As_Ga in the vicinity of the Al₂O₃/GaAs(001) (As-terminated) interface, depth 8.1 Å in GaAs from interface 2, the lower (001) GaAs face, As-terminated, in contact with Al₂O₃, bonded to 4 As | hybrid DFT (HSE06) (remark: one site in one model; shallow levels aren't counted) | q(E_F = E_VBM), GaAs: 2 e | stable charge state at the CBM of GaAs: 0.00 e